compound; space group; method; remark; formation energy [eV per atom]
Ba2PdGa; R3m; DFT (r2SCAN); -; -0.55
Ti5S2Se6Te2; P3m1; optB88-vdW; doubtful: it includes the strain energy of another functional's geometry; -1.21
ZrZn2Si; P4/mmm; AM05; -; -0.46
Fr2Ga2As2O; C2/m; DFT (PBEsol); -; -0.80
Ga2AlPTe3; Cm; PET-OMAD-S (machine-learned potential); -; -0.32
CoNi3Pt2; P3m1; DFT (r2SCAN); -; 0.04
SrHfIrAl; F-43m; DFT (r2SCAN); -; -0.20
Zr2MgIn; Cmmm; DFT (r2SCAN); -; -0.22
Cs2AcLaSe4; P2/m; hybrid DFT (HSE06); -; -2.01
La3FeBi; R3m; DFT (LDA); -; -0.53
Ga3BN3As; P3m1; MACE-MPA-0 (machine-learned potential); -; -0.34
Ta2WSi6; C222; hybrid DFT (HSE06); -; -0.45